{"formula": "ordered Cd0.4Zn0.6Se0.4Te0.6", "sg": "Cm", "xc": "DFT-PBE", "calculated band gap [eV]": 0.6}
{"formula": "Y2In3AlN6", "sg": "Cm", "xc": "DFT-r2SCAN", "calculated band gap [eV]": 0.9}